First-principles data

Crystal & Space group & Case & Theory & Remark & Result & experiment \\
\hline
In4Sb3As & P-43m & - & DFT (PBE) & - & atomic volume 34.4 Å^3/atom & - \\
NbVO$_{5}$ & Cc, No. 9 & neutral missing vanadium atom, periodic cell with 28 atoms & DFT (PBEsol) & - & average displacement of first-nearest-neighbor atoms away from the defect site 0.328 Å; largest host-atom relaxation distance 0.899 Å & - \\
CdSnO$_{3}$ (cadmium metastannate) & R32, No. 155 & indium at the tin position, 1-in-6 replacement & DFT (PBE) & - & largest single-site spin moment (m$_{max}$) 0.102 μ_B & - \\
AlZr (11$\bar{2}$0) surface & P$\bar{6}$m2, No. 187 & 7.7 Å thick film & optB86b-vdW & - & electronic density of states near the Fermi level (within about 0.2 eV) 0.810 states/eV per atom & - \\
β-brass (CuZn) & - & (110)-oriented surface, 10.5 Å thick film & PET-OMat-S (machine-learned potential) & - & γ$_{surf}$ 1.12 J/m2 & - \\
V3As2Se3 & P31m & neutral V-on-As antisite, 24-atom cell & DFT (PBEsol) & doubtful & average displacement of first-nearest-neighbor atoms away from the defect site 0.331 Å; largest host-atom relaxation distance 0.536 Å & - \\
Zr$_{2}$TiPdSi$_{4}$ & Pm, No. 6 & germanium at the silicon position (next to 2 Pd, 5 Si, 2 Ti and 3 Zr), dopant: Ge, 25% & AM05 & - & electronic density of states near the Fermi level (within about 0.4 eV) 0.449 states/eV per atom & - \\
ordered Hf$_{0.5}$Zr$_{0.5}$C (11$\bar{2}$0) surface & P$\bar{6}$m2, No. 187 & 6.7 Å thick film & DFT (PBEsol) & - & vacuum work function 3.65 eV & - \\
FeCoNi$_{2}$ (110) surface & Pmmm, No. 47 & 6.0 Å thick film & DFT (PBEsol) & - & nearest-neighbor distance averaged over all atoms 2.422 Å; film thickness (nucleus to nucleus) 4.032 Å; minimum interatomic distance 2.409 Å & - \\
RhCuAl$_{2}$ & P4/mmm, No. 123 & - & DFT (PBEsol) & - & electronic density of states near the Fermi level (within about 0.2 eV) 0.297 states/eV per atom; mean Fermi speed 7.134 10⁵ m/s & - \\
Ti$_{2}$NbN$_{3}$ (110) surface & I4/mmm, No. 139 & 6.4 Å thick film & DFT (PBEsol) & - & nearest-neighbor distance averaged over all atoms 2.045 Å; film thickness (nucleus to nucleus) 4.601 Å; minimum interatomic distance 1.975 Å & - \\
Au$_{3}$Ag$_{3}$In$_{2}$ & P2, No. 3 & neutral missing indium atom, periodic cell with 32 atoms & r²SCAN+D3(BJ) & doubtful & electronic density of states near the Fermi level (within about 0.4 eV) 0.262 states/eV per atom & - \\
chalcopyrite MgSiAs2 & I-42d & - & SevenNet-0 (machine-learned potential) & - & frequency of the highest optical mode at Γ in the computed cell 354.8 cm^-1 & - \\
ferroelectric LiNbO3 & R3c & (11-20) surface, 7.6 Å film & DFT (LDA) & - & ionization potential (IP) 7.43 eV & - \\
HfSe$_{2}$ (hafnium diselenide) & - & isolated sheet & DFT (PBEsol) & - & electron affinity χ 5.03 eV & - \\
Sn$_{2}$ZrPtS$_{8}$ & - & isolated sheet & hybrid DFT (HSE06) & - & electron affinity χ 5.16 eV & - \\
ScAu2 & I4/mmm & (001) surface, 13.2 Å film & DFT (PBE) & - & theoretical band gap E$_{g}$ 0.00 eV & - \\
diamond cubic silicon (111) surface & - & H-terminated 6.3 Å slab & hybrid DFT (HSE06) & - & theoretical band gap E$_{g}$ 2.10 eV & bulk Si (cubic, Fd-3m): band gap = 1.12 eV (298 K) \\
TaMoN$_{2}$ & P$\bar{3}$m1, No. 164 & carbon at the nitrogen position, dopant: C, 25% & DFT (LDA) & - & electronic density of states near the Fermi level (within about 0.4 eV) 0.326 states/eV per atom & - \\
WMo$_{2}$ & - & slab model of the (110) surface, approximately 9 Å thick, with Ta on the outermost Mo sites & DFT (PBEsol) & - & nearest-neighbor distance averaged over all atoms 2.677 Å; thickness between the outermost atoms 6.730 Å; shortest interatomic distance between a substituted site and the remainder of the film 2.702 Å & - \\
ordered BeSiAs$_{0.5}$P$_{1.5}$ & Pm, No. 6 & - & DFT (PBEsol) & - & ρ$_{calc}$ 2.948 g/cm³; nearest-neighbor distance averaged over all atoms 2.182 Å; cell parameter a 6.275 Å; b 3.648 Å; c 6.324 Å; lattice angle β of the conventional cell 109.6 ° & - \\
RbH (rubidium hydride) & I4/mmm, No. 139 & neutral missing rubidium atom, biaxial ε$_{∥}$ = -2% on (001), 32 atoms/cell & DFT (PBEsol) & doubtful & total spin moment m$_{s}$ of the cell 0.925 μ_B & - \\
CoNiSi4 & C2/m & (001) surface, 12.9 Å film & DFT (PBEsol) & - & vacuum work function 5.06 eV & - \\
cubic tin telluride & - & neutral interstitial lithium atom, 32-atom simulation cell, Te-rich chemical potentials & DFT (PBEsol) & - & E$_{f}$ -0.21 eV & - \\